Simulation summary

Crystal & Functional & Result \\
\hline
a hole in rutile SnO2 at strains of 0% and −2% & our DFT code (PBEsol+U) & energy lowering from the delocalized to the self-trapped state 0.913 eV; activation energy for hopping 0.482 eV; optical trap depth E_opt 2.40 eV \\
hole in MgO under strains of −1% and +1% & our DFT code (PBEsol with a tuned U) & energy lowering from the delocalized to the self-trapped state 0.236 eV; activation energy for hopping 0.395 eV \\
excess hole in strained corundum-type In₂O₃ (ε = −2.5%, +2%) & VASP (tuned hybrid, single points) & energy lowering from the delocalized to the self-trapped state 0.304 eV; activation energy for hopping 0.248 eV; optical trap depth E_opt 1.54 eV \\